First-principles data

r2SCAN+rVV10 run on KLi2NpBr6 in R3 finished: magnetisation = 0.16 T
r²SCAN run on Y2Bi2O7 in #227 finished: magnetisation = 0.058 T, spin polarisation at Fermi level = 52 %